Compound & Symmetry & System & Method & Remark & Energy of formation [eV per atom] \\
\hline
TaMoCoRh & No. 47 & - & DFT (PBEsol) & - & -0.20 \\
Pt2Co & No. 139 & - & r2SCAN meta-GGA & - & -0.16 \\
LiMgYAg & F-43m & 1 + 1 superlattice & DFT-LDA & doubtful: it includes the strain energy of another functional's geometry & -0.08 \\
Ag2GeSTe2 & No. 36 & - & SCAN & doubtful: it includes the strain energy of another functional's geometry & -0.09 \\